{"formula": "the reaction RuO(OH)* → RuO* + OH* on Ru(10-11)", "xc": "optB88-vdW//rev-vdW-DF2", "remark": "the same calculation in rev-vdW-DF2 missed its lab check", "reaction barrier measured from the adsorbed reactant [eV]": 0.66}